rev-vdW-DF2 run on Sn2SeTe [P2_1/m, #11] finished: first-shell ⟨d⟩ at the Sn site = 3.060 Å
r2SCAN meta-GGA run on Sn7S2SeTe4 [R3m, #160], lattice fixed to that of Ge7S2SeTe4 (remark: doubtful: the result may have an error that comes from the set-up or the analysis) finished: first-shell ⟨d⟩ at the Sn site = 2.927 Å
r2SCAN meta-GGA run on Sn4SSe2Te [R3m, #160], lattice fixed to that of Ge4SSe2Te (remark: doubtful: the result may have an error that comes from the set-up or the analysis) finished: first-shell ⟨d⟩ at the Sn site = 2.881 Å
r2SCAN meta-GGA run on Y4Sn5Ge [C2/m] finished: first-shell ⟨d⟩ at the Sn site = 3.147 Å
r2SCAN meta-GGA run on Sn7C3 [Cm, #8] finished: first-shell ⟨d⟩ at the Sn site = 2.679 Å